Compound	Space group	Theory	Calculated lowest direct band-gap energy E_dir [eV]	experiment
B6PN5	P31m	GGA-PBEsol	3.405	-
Cu2S	Cmcm	PBEsol+U	0.977	Cu2S (γ): smallest direct gap 1.7 eV (film, 300 K, transmission and reflection)